Computed values

formula, space group, case, theory, remark, result
CrCoTe, Cmcm, at 4 GPa, HSE06+D3(BJ), -, density of states within about 0.2 eV of the Fermi energy 0.330 states/eV per atom; Voigt–Reuss–Hill shear modulus 70.65 GPa; modulus of elasticity (Hill average) 174.0 GPa; Poisson's ratio (Voigt–Reuss–Hill average) 0.231
ZrIr₇, "Fm-3m, no. 225", -, DFT (r2SCAN), -, density of states within about 0.2 eV of the Fermi energy 0.700 states/eV per atom
SrCuO2, Cmmm, on the lattice of SrAgO2, DFT (r2SCAN), -, density of states within about 0.2 eV of the Fermi energy 0.457 states/eV per atom
Sc₅AsSe₄, "Immm, no. 71", -, vdW-DF3-opt1, -, density of states within about 0.2 eV of the Fermi energy 0.561 states/eV per atom
Zr4PtSi4, C2/m, -, OFR2, -, density of states within about 0.2 eV of the Fermi energy 0.527 states/eV per atom
Sc₂InSe, "R3m, no. 160", -, DFT (r2SCAN), -, density of states within about 0.2 eV of the Fermi energy 0.617 states/eV per atom; avg. Fermi velocity vF 3.505 10⁵ m/s
HgBe₂SeTe₂, "C222, no. 21", -, r2SCAN+SOC, -, density of states within about 0.2 eV of the Fermi energy 0.021 states/eV per atom
UCoGa, P-62m, +2.4% biaxial strain in the (0001) plane, optB88-vdW+SOC, -, density of states within about 0.2 eV of the Fermi energy 1.514 states/eV per atom; largest atomic spin magnetic moment 1.108 μB; largest orbital moment magnitude on any atom 1.155 μB
V₃MoC₄, "P4/mmm, no. 123", -, DFT-PBEsol, -, density of states within about 0.2 eV of the Fermi energy 0.533 states/eV per atom; Voigt–Reuss–Hill shear modulus 216.4 GPa; modulus of elasticity (Hill average) 534.3 GPa; elastic modulus C11 609.8 GPa; elastic modulus C12 247.8 GPa; elastic modulus C13 144.4 GPa
Pt₂VTeSe₅, "Cm, no. 8", -, PBEsol+SOC, -, density of states within about 0.2 eV of the Fermi energy 0.334 states/eV per atom; largest atomic spin magnetic moment 0.876 μB; largest orbital moment magnitude on any atom 0.008 μB
Sn₄GeSiC₂, "Pm, no. 6", under uniaxial strain of +4.5% in the [100] direction, DFT (LDA), -, density of states within about 0.2 eV of the Fermi energy 0.245 states/eV per atom
Sc₅Ag₄Al, "P4/mmm, no. 123", -, TM, -, density of states within about 0.2 eV of the Fermi energy 0.745 states/eV per atom
RhSn, P213, -, WC, -, density of states within about 0.2 eV of the Fermi energy 0.288 states/eV per atom
TiMnTe₈, "P422, no. 89", -, hybrid DFT (HSE06), -, density of states within about 0.2 eV of the Fermi energy 0.287 states/eV per atom; largest atomic spin magnetic moment 4.330 μB
LaCo₄Si, "Cmmm, no. 65", -, DFT (LDA), -, density of states within about 0.2 eV of the Fermi energy 1.650 states/eV per atom; degree of spin polarisation around EF -64.59 %; largest atomic spin magnetic moment 0.810 μB
RhCu, "Pm-3m, no. 221", -, MS-B86bl, -, density of states within about 0.2 eV of the Fermi energy 1.043 states/eV per atom; avg. Fermi velocity vF 3.764 10⁵ m/s; degree of spin polarisation around EF -35.79 %; largest atomic spin magnetic moment 0.829 μB
HfMnGaC, P-6m2, -, DFT-PBEsol, -, density of states within about 0.2 eV of the Fermi energy 0.589 states/eV per atom; degree of spin polarisation around EF -22.72 %; largest atomic spin magnetic moment 1.371 μB; magnetocrystalline anisotropy per atom (positive favours an easy axis over an easy plane) -0.128 meV atom⁻¹; magnetocrystalline anisotropy energy per unit volume (positive values favor an easy axis) -1.554 MJ/m³; orbital moment m_orb of the most strongly magnetic element 0.007 μB
Ba₂Au₅Sb₂As, "P-4m2, no. 115", -, DFT (LDA), doubtful, density of states within about 0.2 eV of the Fermi energy 0.290 states/eV per atom
V₄Nb₃, "R-3m, no. 166", -, DFT-PBEsol, -, density of states within about 0.2 eV of the Fermi energy 1.673 states/eV per atom
Lu₂CuO₄, "I4/mmm, no. 139", -, optB88-vdW, -, density of states within about 0.2 eV of the Fermi energy 0.096 states/eV per atom
Sc₂Ru₄GaSn, "P4/mmm, no. 123", -, AM05, -, density of states within about 0.2 eV of the Fermi energy 1.132 states/eV per atom
NbAg₃, "P4/nmm, no. 129", "uniaxial ε_[001] = -1.5%, ε⊥ = 0", DFT (LDA), -, density of states within about 0.2 eV of the Fermi energy 0.420 states/eV per atom; strain energy 2.442 meV atom⁻¹; uniaxial stress σ (positive in tension) -3.289 GPa
Fe₂AgGa₃, "P4/mmm, no. 123", lattice fixed to that of Fe₂AgAl₃, optPBE-vdW, -, density of states within about 0.2 eV of the Fermi energy 0.832 states/eV per atom; degree of spin polarisation around EF -53.90 %; largest atomic spin magnetic moment 0.404 μB
NaC, "Fm-3m, no. 225", -, AM05, -, density of states within about 0.2 eV of the Fermi energy 1.097 states/eV per atom; avg. Fermi velocity vF 3.473 10⁵ m/s
PtCuF4, C2/m, on the lattice of PtAgF4, WC, -, density of states within about 0.2 eV of the Fermi energy 1.174 states/eV per atom
NbAu₂, "Fd-3m, no. 227", -, r2SCAN+SOC, -, density of states within about 0.2 eV of the Fermi energy 1.464 states/eV per atom
Ta₄AuC₂As, "P-6m2, no. 187", under biaxial strain of +0.8% in the (0001) plane, TM, -, density of states within about 0.2 eV of the Fermi energy 0.361 states/eV per atom; strain energy 1.372 meV atom⁻¹; mean biaxial stress (tension positive) 2.482 GPa
Y₂C electride, "R-3m, no. 166", applied [0001]–[11-20] shear of +5.4%, DFT-PBEsol, -, density of states within about 0.2 eV of the Fermi energy 0.916 states/eV per atom; avg. Fermi velocity vF 2.308 10⁵ m/s; strain energy 2.146 meV atom⁻¹; σ_shear 0.600 GPa
CuSiP₂, "I-42d, no. 122", -, r2SCAN+SOC, -, density of states within about 0.2 eV of the Fermi energy 0.543 states/eV per atom
ZrMnPt₂, "P4/mmm, no. 123", -, WC, -, density of states within about 0.2 eV of the Fermi energy 0.577 states/eV per atom; avg. Fermi velocity vF 3.951 10⁵ m/s; degree of spin polarisation around EF -79.26 %; largest atomic spin magnetic moment 2.862 μB; orbital moment m_orb of the most strongly magnetic element 0.041 μB
NiAs-type NbS, -, under uniaxial strain of +1.5% in the [1-100] direction, DFT (LDA), -, density of states within about 0.2 eV of the Fermi energy 0.681 states/eV per atom; avg. Fermi velocity vF 5.072 10⁵ m/s
InBi, P4/nmm, -3.6% biaxial strain in the (100) plane, WC, -, density of states within about 0.2 eV of the Fermi energy 0.285 states/eV per atom